RuO4 adsorbed on a full inhibitor layer of acetic acid (bound by AcOH + NH2* → C2H3O2* + NH3; 4.3 per nm²), less one molecule per cell, on amorphous Si₃N₄ with 4.3 NH₂ and 4.3 NH per 100 Å² of surface (1.16 nm² cell) was studied in transition-state theory on r²SCAN+rVV10 (remark: not checked against measurements; one patch of a glass that a learned potential made; the slab has a lower form; with estimated vibrations), where its Arrhenius activation energy of molecular desorption (250 °C) equals 0.57 eV, its log10 of the prefactor of molecular desorption in s⁻¹ (250 °C) equals 15.4, its log10 of the rate constant of molecular desorption in s⁻¹ (150 °C) equals 8.6, its log10 of the rate constant of molecular desorption in s⁻¹ (250 °C) equals 9.9 and its log10 of the rate constant of molecular desorption in s⁻¹ (350 °C) equals 10.8.

MoCl5 adsorbed on a full inhibitor layer of pinacolborane (bound by HBpin + H* → BC6H12O2* + H2; 2.8 per nm²), less one molecule per cell, on amorphous SiO₂ surface bearing 4.1 OH groups per nm² (1.45 nm² cell) was studied in transition-state theory on rev-vdW-DF2//r²SCAN+rVV10 (remark: not checked against measurements; one patch of a glass that a learned potential made; the slab has a lower form; with estimated vibrations), where its Arrhenius activation energy of molecular desorption (400 °C) equals 0.52 eV, its log10 of the rate constant of molecular desorption in s⁻¹ (250 °C) equals 11.5 and its log10 of the rate constant of molecular desorption in s⁻¹ (400 °C) equals 12.7.

Tetrakis(ethylmethylamido)hafnium adsorbed on a full inhibitor layer of trimethoxy(propyl)silane (bound by Si(nPr)(OMe)3 + H* → SiC5H13O2* + CH4O; 2.5 per nm²), less one molecule per cell, on amorphous HfO₂ surface bearing 6.7 OH groups per nm² (1.19 nm² cell) was studied in transition-state theory on ωB97M-V//r²SCAN+rVV10 (remark: not checked against measurements; crowded by its periodic images; one patch of a glass that a learned potential made; with estimated vibrations), where its Arrhenius activation energy of molecular desorption (250 °C) equals 0.99 eV, its log10 of the rate constant of molecular desorption in s⁻¹ (150 °C) equals 8.6, its log10 of the rate constant of molecular desorption in s⁻¹ (250 °C) equals 10.9 and its log10 of the rate constant of molecular desorption in s⁻¹ (350 °C) equals 12.4.

Within transition-state theory on rev-vdW-DF2//r²SCAN+rVV10, MoOCl4 adsorbed on a full inhibitor layer of butylphosphonic acid (bound by BuPO3H2 → PC4H10O3* + ½ H2; 5.6 per nm²), less one molecule per cell, on bare TiN(100) (1.78 nm² cell) (remark: not checked against measurements; each molecule is taken to wait as the bound ion; the adsorbed precursor is ionized, so this holds only at about one per cell; with estimated vibrations) is found to have a Arrhenius activation energy of molecular desorption (400 °C) of 1.30 eV, a log10 of the rate constant of molecular desorption in s⁻¹ (250 °C) of 4.0, a log10 of the rate constant of molecular desorption in s⁻¹ (400 °C) of 6.8 and a log10 of the rate constant of molecular desorption in s⁻¹ (550 °C) of 8.6.

Within transition-state theory on rev-vdW-DF2//r²SCAN+rVV10, H2O adsorbed on a full inhibitor layer of acetylacetone (enol) (bound by Hacac → C5H7O2* + ½ H2; 2.7 per nm²) on bare Cu(111) (1.48 nm² cell) (remark: r2SCAN+rVV10 missed its lab check on layers' densities and losses; includes a rearrangement of the surface) is found to have a Arrhenius activation energy of molecular desorption (250 °C) of 0.58 eV, a log10 of the rate constant of molecular desorption in s⁻¹ (150 °C) of 10.0, a log10 of the rate constant of molecular desorption in s⁻¹ (250 °C) of 11.4, a log10 of the rate constant of molecular desorption in s⁻¹ (350 °C) of 12.3 and a log10 of the rate constant of molecular desorption in s⁻¹ (450 °C) of 12.9.

MoCl5 adsorbed on a full inhibitor layer of pyridine (bound by pyridine → C5H4N* + ½ H2; 4.6 per nm²) on bare Mo(110) (1.54 nm² cell) was studied in transition-state theory on rev-vdW-DF2//r²SCAN+rVV10 (remark: not checked against measurements; each molecule is taken to wait as the bound ion; the adsorbed precursor is ionized, so this holds only at about one per cell; with estimated vibrations), where its Arrhenius activation energy of molecular desorption (400 °C) equals 1.87 eV, its log10 of the rate constant of molecular desorption in s⁻¹ (250 °C) equals -1.2, its log10 of the rate constant of molecular desorption in s⁻¹ (400 °C) equals 2.8 and its log10 of the rate constant of molecular desorption in s⁻¹ (550 °C) equals 5.4.

Within transition-state theory on rev-vdW-DF2//r²SCAN+rVV10, MoO2Cl2 adsorbed on a full inhibitor layer of 3-hexyne (bound by hexyne → C6H9* + ½ H2; 3.4 per nm²), less one molecule per cell, on Co(0001) (clean surface) (1.47 nm² cell) (remark: not checked against measurements; the reference layer relaxed to a lower form; with estimated vibrations) is found to have a Arrhenius activation energy of molecular desorption (400 °C) of 2.19 eV, a log10 of the rate constant of molecular desorption in s⁻¹ (250 °C) of -3.9, a log10 of the rate constant of molecular desorption in s⁻¹ (400 °C) of 0.8 and a log10 of the rate constant of molecular desorption in s⁻¹ (550 °C) of 3.8.

Bis(ethylcyclopentadienyl)ruthenium adsorbed on a full inhibitor layer of 2,2,6,6-tetramethyl-3,5-heptanedione (enol) (bound by Hthd → C11H19O2* + ½ H2; 1.9 per nm²), less one molecule per cell, on bare Ru(0001) (1.57 nm² cell) was studied in transition-state theory on rev-vdW-DF2//r²SCAN+rVV10 (remark: not checked against measurements; the inhibitors move aside, over an unknown barrier; with estimated vibrations), where its Arrhenius activation energy of molecular desorption (250 °C) equals 1.24 eV, its log10 of the rate constant of molecular desorption in s⁻¹ (150 °C) equals 3.7, its log10 of the rate constant of molecular desorption in s⁻¹ (250 °C) equals 6.5 and its log10 of the rate constant of molecular desorption in s⁻¹ (350 °C) equals 8.4.

Within transition-state theory on optB88-vdW//r²SCAN+rVV10, HfCl4 adsorbed on a full inhibitor layer of tris(dimethylamino)(methyl)silane (bound by SiMe(NMe2)3 → SiC5H15N2* + C2H6N*; 1.3 per nm²) on W(110) (clean surface) (1.48 nm² cell) (remark: not checked against measurements; with estimated vibrations) is found to have a Arrhenius activation energy of molecular desorption (250 °C) of 0.46 eV, a log10 of the rate constant of molecular desorption in s⁻¹ (150 °C) of 10.9, a log10 of the rate constant of molecular desorption in s⁻¹ (250 °C) of 12.0 and a log10 of the rate constant of molecular desorption in s⁻¹ (350 °C) of 12.7.

(1-ethyl-1,4-cyclohexadiene)(ethylbenzene)ruthenium adsorbed on hydroxylated m-ZrO₂(1̄11) surface (4.5 bridging OH/nm²) (1.33 nm² cell) was studied in transition-state theory on optB88-vdW//r²SCAN+rVV10 (remark: not checked against measurements), where its Arrhenius activation energy of molecular desorption (250 °C) equals 1.09 eV, its log10 of the rate constant of molecular desorption in s⁻¹ (150 °C) equals 5.3, its log10 of the rate constant of molecular desorption in s⁻¹ (250 °C) equals 7.8, its log10 of the rate constant of molecular desorption in s⁻¹ (350 °C) equals 9.5 and its log10 of the rate constant of molecular desorption in s⁻¹ (450 °C) equals 10.7.

Mo(C6H6)2 adsorbed on AlN(0001) with 75% of the surface Al atoms bearing NH₂ and 25% bearing NH₃ (1.00 nm² cell) was studied in transition-state theory on HSE06-D3(BJ)//r²SCAN+rVV10 (remark: not checked against measurements; a structure isn't fully relaxed; the polar slab has an unscreened field), where its Arrhenius activation energy of molecular desorption (250 °C) equals 0.49 eV, its log10 of the rate constant of molecular desorption in s⁻¹ (150 °C) equals 10.3, its log10 of the rate constant of molecular desorption in s⁻¹ (250 °C) equals 11.4, its log10 of the rate constant of molecular desorption in s⁻¹ (350 °C) equals 12.2 and its log10 of the rate constant of molecular desorption in s⁻¹ (450 °C) equals 12.7.

Tetrakis(dimethylamido)hafnium adsorbed on a full inhibitor layer of ethanol (bound by EtOH + OH* → C2H5O* + H2O; 4.7 per nm²), less one molecule per cell, on amorphous Ta₂O₅ surface bearing 4.7 OH groups per nm² (1.27 nm² cell) was studied in transition-state theory on rev-vdW-DF2//r²SCAN+rVV10 (remark: not checked against measurements; one patch of a glass that a learned potential made; the slab has a lower form; with estimated vibrations), where its Arrhenius activation energy of molecular desorption (250 °C) equals 1.29 eV, its log10 of the rate constant of molecular desorption in s⁻¹ (150 °C) equals 8.4 and its log10 of the rate constant of molecular desorption in s⁻¹ (250 °C) equals 11.3.